Crystal & System & Functional & Remark & Log10 of the uptake rate on Mo(110) over that on fluorinated Al2O3 (250 °C) & Log10 of the uptake rate on Mo(110) over that on fluorinated Al2O3 (350 °C) \\
\hline
bare Mo(110) versus amorphous Al2O3 with 7.2 F per nm² & initial uptake of bis(ethylbenzene)molybdenum with no inhibitor, precursor at 10 Pa & transition-state theory on optB88-vdW//r2SCAN+rVV10 (no better than guessing on published processes) & r2SCAN+rVV10 missed its lab check on sticking probabilities; first steps on ideal surfaces, not a film's selectivity; one patch of a glass that a learned potential made; the slab has a lower form; this approach missed its lab check on selectivity; uptake on Mo(110) may be too high; uptake on fluorinated Al2O3 is rough & 12.6 & 10.9 \\